Simulation summary

Compound & Case & Method & Remark & Result \\
\hline
bare (0001) face of ruthenium & tetrakis(dimethylamido)hafnium adsorbed on a full inhibitor layer of aniline (bound by aniline → C6H6N* + ½ H2; 1.9 per nm²), less one molecule per cell,, 1.57 nm² supercell & transition-state theory on optB88-vdW//r2SCAN+rVV10 & not checked against measurements; with estimated vibrations & Arrhenius activation energy for molecular desorption (250 °C) 2.44 eV; common logarithm of k$_{des}$ in s⁻¹ for the molecularly adsorbed species leaving intact at 150 °C -5.5; common logarithm of k$_{des}$ in s⁻¹ for the molecularly adsorbed species leaving intact at 250 °C 0.1; common logarithm of k$_{des}$ in s⁻¹ for the molecularly adsorbed species leaving intact at 350 °C 3.8 \\
pristine (100) surface of TiN & MoOCl4 adsorbed on a full inhibitor layer of aniline (bound by aniline → C6H6N* + ½ H2; 4.5 per nm²), less one molecule per cell,, 1.78 nm² supercell & transition-state theory on r2SCAN+rVV10 & not checked against measurements; with estimated vibrations & Arrhenius activation energy for molecular desorption (400 °C) 4.14 eV; log10 of the pre-exponential factor for molecular desorption in s⁻¹ at 400 °C 18.9; common logarithm of k$_{des}$ in s⁻¹ for the molecularly adsorbed species leaving intact at 250 °C -21.0; common logarithm of k$_{des}$ in s⁻¹ for the molecularly adsorbed species leaving intact at 400 °C -12.1; common logarithm of k$_{des}$ in s⁻¹ for the molecularly adsorbed species leaving intact at 550 °C -6.4 \\
bare (110) face of molybdenum & MoCl5 adsorbed on a full inhibitor layer of hexanethiol (bound by HexSH → C6H13* + S* + ½ H2; 2.6 per nm²), less one molecule per cell,, 1.54 nm² supercell & transition-state theory on r2SCAN+rVV10 & not checked against measurements; with estimated vibrations & Arrhenius activation energy for molecular desorption (400 °C) 6.17 eV; log10 of the pre-exponential factor for molecular desorption in s⁻¹ at 400 °C 18.1; common logarithm of k$_{des}$ in s⁻¹ for the molecularly adsorbed species leaving intact at 250 °C -41.5; common logarithm of k$_{des}$ in s⁻¹ for the molecularly adsorbed species leaving intact at 400 °C -28.2; common logarithm of k$_{des}$ in s⁻¹ for the molecularly adsorbed species leaving intact at 550 °C -19.8 \\
a-HfO$_{2}$ with an OH site density of 6.7 sites/nm² & HfI4 adsorbed on a full inhibitor layer of acetic acid (bound by AcOH + OH* → C2H3O2* + H2O; 6.7 per nm²), 1.19 nm² supercell & transition-state theory on optB88-vdW//r2SCAN+rVV10 & not checked against measurements; one patch of a glass that a learned potential made; with estimated vibrations & Arrhenius activation energy for molecular desorption (250 °C) 1.60 eV; common logarithm of k$_{des}$ in s⁻¹ for the molecularly adsorbed species leaving intact at 150 °C 0.2; common logarithm of k$_{des}$ in s⁻¹ for the molecularly adsorbed species leaving intact at 250 °C 3.8; common logarithm of k$_{des}$ in s⁻¹ for the molecularly adsorbed species leaving intact at 350 °C 6.3 \\
bare (111) face of copper & HfCl4 adsorbed on a full inhibitor layer of CF3COOH (bound by CF3COOH → C2O2F3* + ½ H2; 6.1 per nm²), less one molecule per cell,, 1.48 nm² supercell & transition-state theory on rev-vdW-DF2//r2SCAN+rVV10 & not checked against measurements; it binds more strongly between the inhibitors; rates may be too high at low temperature; with estimated vibrations & Arrhenius activation energy for molecular desorption (250 °C) 0.37 eV; common logarithm of k$_{des}$ in s⁻¹ for the molecularly adsorbed species leaving intact at 150 °C 12.1; common logarithm of k$_{des}$ in s⁻¹ for the molecularly adsorbed species leaving intact at 250 °C 12.9 \\
bare (110) face of tungsten & acetic acid adsorbed, 1.13 nm² supercell & transition-state theory on rev-vdW-DF2//r2SCAN+rVV10 & this method missed its lab check on desorption; the adsorbed molecule has a nearly broken bond & Arrhenius activation energy for molecular desorption (250 °C) 1.78 eV; common logarithm of k$_{des}$ in s⁻¹ for the molecularly adsorbed species leaving intact at 150 °C -2.4; common logarithm of k$_{des}$ in s⁻¹ for the molecularly adsorbed species leaving intact at 250 °C 1.7; common logarithm of k$_{des}$ in s⁻¹ for the molecularly adsorbed species leaving intact at 350 °C 4.5; common logarithm of k$_{des}$ in s⁻¹ for the molecularly adsorbed species leaving intact at 450 °C 6.4 \\
methylated amorphous SiO$_{2}$ with 2.8 Si-CH$_{3}$/nm² and 1.4 OH/nm² (model of SiOCH) & 1-octanethiol adsorbed, 2.90 nm² supercell & transition-state theory on r2SCAN+rVV10 & not checked against measurements; one patch of a glass that a learned potential made; the slab may have a lower form & Arrhenius activation energy for molecular desorption (250 °C) 0.77 eV; log10 of the pre-exponential factor for molecular desorption in s⁻¹ at 250 °C 18.7; common logarithm of k$_{des}$ in s⁻¹ for the molecularly adsorbed species leaving intact at 150 °C 9.5; common logarithm of k$_{des}$ in s⁻¹ for the molecularly adsorbed species leaving intact at 250 °C 11.3; common logarithm of k$_{des}$ in s⁻¹ for the molecularly adsorbed species leaving intact at 350 °C 12.5 \\
β-Si3N4(0001) with 6.0 OH and 6.0 NH per nm², carrying the product of Ru(dmbd)(CO)3 → Ru(dmbd)(CO)2* + CO & H2 adsorbed, 1.50 nm² supercell & transition-state theory on HSE06-D3(BJ)//r2SCAN+rVV10 & not checked against measurements; the slab has a lower form & Arrhenius activation energy for molecular desorption (250 °C) 0.00 eV; common logarithm of k$_{des}$ in s⁻¹ for the molecularly adsorbed species leaving intact at 150 °C 12.7; common logarithm of k$_{des}$ in s⁻¹ for the molecularly adsorbed species leaving intact at 250 °C 12.7; common logarithm of k$_{des}$ in s⁻¹ for the molecularly adsorbed species leaving intact at 350 °C 12.7; common logarithm of k$_{des}$ in s⁻¹ for the molecularly adsorbed species leaving intact at 450 °C 12.7 \\
a-TiO$_{2}$ with an OH site density of 4.1 sites/nm² & HfCl4 adsorbed on a full inhibitor layer of butanethiol (bound by BuSH + OH* → C4H9S* + H2O; 2.7 per nm²), 1.46 nm² supercell & transition-state theory on HSE06-D3(BJ)//r2SCAN+rVV10 & not checked against measurements; one patch of a glass that a learned potential made; with estimated vibrations & Arrhenius activation energy for molecular desorption (250 °C) 2.26 eV; common logarithm of k$_{des}$ in s⁻¹ for the molecularly adsorbed species leaving intact at 150 °C -9.1; common logarithm of k$_{des}$ in s⁻¹ for the molecularly adsorbed species leaving intact at 250 °C -3.9; common logarithm of k$_{des}$ in s⁻¹ for the molecularly adsorbed species leaving intact at 350 °C -0.5 \\